Calculated properties

r²SCAN predicts that Fe6RhIr (P4/mmm) has a principal EFG component Vzz at the Rh site of 0.14 ×10²¹ V/m² and an asymmetry parameter of the electric field gradient at Rh of 0.00.

r²SCAN gives Ba2RhPd4Sb3 (barium rhodium palladium antimonide) (P-4m2, no. 115) a total magnetic moment per atom of 0.1 μB/atom.

r2SCAN+rVV10 shifted to the HSE06 gap gives NaTmMgCl6 (sodium thulium magnesium chloride) (P-31c, no. 163) an ordinary index no at 589 nm (E ⊥ c) of 1.73 and a refractive index along the c axis at 589 nm of 1.71.

r²SCAN gives intermetallic CrPt2Zn (I4/mmm, no. 139) an E_f of -0.5 eV/atom.